{"compound": "Ru2Pt2CuAgAl12", "space_group": "I4mm", "method": "BEEF-vdW", "remark": "doubtful: it includes the strain energy of another functional's geometry", "energy of mixing from RuPtCuAl6 and RuPtAgAl6 in the P4mm structure [meV/atom]": -1.858}